At the r2SCAN+U level, CaAg<sub>2</sub>NiF<sub>6</sub> (Pmmn, no. 59) shows an electrons per atom (filled shells, Ag 4d) of 10, a band centre from the valence band top (filled shells, Ag 4d) of -0.65 eV, an electrons per atom (filled shells, Ni 3d) of 8.1, a band centre from the valence band top (filled shells, Ni 3d) of -1.54 eV, an electrons per atom (filled shells, F 2p) of 5.7 and a band centre from the valence band top (filled shells, F 2p) of -3.01 eV.
According to r2SCAN+rVV10, C3H10HgI3N (P21/c) has an electrons per atom (filled shells, C 2p) of 3.1, a band centre from the valence band top (filled shells, C 2p) of -5.40 eV, an electrons per atom (filled shells, I 5p) of 5.5 and a band centre from the valence band top (filled shells, I 5p) of -0.89 eV.
According to r²SCAN, ScPd<sub>6</sub>Pb (P4/mmm, no. 123) has an electrons per atom (filled shells, Sc 3d) of 1.7, a band centre from the Fermi level (filled shells, Sc 3d) of -2.57 eV, an electrons per atom (filled shells, Pd 4d) of 9.4, a band centre from the Fermi level (filled shells, Pd 4d) of -2.65 eV, an electrons per atom (filled shells, Pb 6s) of 1.6 and a band centre from the Fermi level (filled shells, Pb 6s) of -8.71 eV.
According to r²SCAN, LaNiCuGe<sub>2</sub> (P4/nmm, no. 129) has an electrons per atom (filled shells, Cu 3d) of 9.7, a band centre from the Fermi level (filled shells, Cu 3d) of -3.18 eV, an electrons per atom (filled shells, Ge 4s) of 1.4, a band centre from the Fermi level (filled shells, Ge 4s) of -8.75 eV, an electrons per atom (filled shells, Ge 4p) of 3.1 and a band centre from the Fermi level (filled shells, Ge 4p) of -3.04 eV.
At the r2SCAN+U level, FeCrIrO<sub>6</sub> (P-31c, no. 163) shows an electrons per atom (filled shells, O 2p) of 4.9 and a band centre from the Fermi level (filled shells, O 2p) of -3.90 eV.
According to r²SCAN, Hf<sub>3</sub>Ga<sub>3</sub>Al (Cmcm, no. 63) has an electrons per atom (filled shells, Hf 5d) of 3.0, a band centre from the Fermi level (filled shells, Hf 5d) of -1.85 eV, an electrons per atom (filled shells, Ga 4s) of 1.0, a band centre from the Fermi level (filled shells, Ga 4s) of -7.11 eV, an electrons per atom (filled shells, Ga 4p) of 2.4 and a band centre from the Fermi level (filled shells, Ga 4p) of -3.03 eV.
At the r2SCAN+rVV10 level, Rb<sub>2</sub>NaNp<sub>3</sub>S<sub>8</sub> (Pc, no. 7) shows an electrons per atom (filled shells, Rb 4p) of 6.0, a band centre from the valence band top (filled shells, Rb 4p) of -10.43 eV, an electrons per atom (filled shells, Np 6d) of 2.4, an electrons per atom (filled shells, Np 5f) of 3.9, a band centre from the valence band top (filled shells, Np 5f) of -0.89 eV and an electrons per atom (filled shells, S 3p) of 4.6.
At the r²SCAN level, Rb2Ag(BF4)F2 (P1) shows an electrons per atom (filled shells, Rb 4p) of 6.0, a band centre from the valence band top (filled shells, Rb 4p) of -9.22 eV, an electrons per atom (filled shells, Ag 4d) of 9.8, a band centre from the valence band top (filled shells, Ag 4d) of -1.27 eV, an electrons per atom (filled shells, B 2p) of 0.8 and a band centre from the valence band top (filled shells, B 2p) of -7.29 eV.